Calculated properties

| formula | space group | method | average volume per atom [A^3/atom] |
|---|---|---|---|
| GaNNbTa2 | Cmc21 | DFT-HSE06 | 14 |
| gallium(III) antimonide (GaSb) | Cmc21 | r2SCAN+D4 | 28 |